Computed values

crystal	symmetry	method	formation energy from the elements [eV per atom]
rhombohedral As₂CaGa₂	No. 166	r2SCAN+rVV10	-0.77
rhombohedral Ga₁₃In₁₄P₂₇Sb₂	No. 146	r2SCANh	-0.38